DFT results

| compound | symmetry | case | functional | theoretical energy gap [eV] |
|---|---|---|---|---|
| V2CSe2 | R-3m | on the lattice of Nb2CSe2 | HSE12s | 0.00 |
| IrCo7 | Fm-3m | on the lattice of IrRh7 | hybrid DFT (HSE06) | 0.00 |
| Hg7S5Te2 | R3m | - | hybrid DFT (HSE06) | 0.00 |
| SrCa2F6 | P-31m | - | DFT (PBEsol) | 6.69 |